Within WC, Ba2MgS2Cl2 (I4/mmm) is found to have a hole effective mass (harmonic mean over directions) of 0.788 m_0.
ScInTeS5 (P1) was studied in DFT-LDA (remark: doubtful: it includes the strain energy of another functional's geometry), where its formation energy from the elements equals -0.72 eV per atom.
Within r²SCAN, MgCdHg3O5 (P1) is found to have a formation energy from the elements of -0.94 eV per atom.
Within mBEEF, Cs2HgClBr3 (Immm) is found to have a cell volume per atom of 40.2 A^3/atom.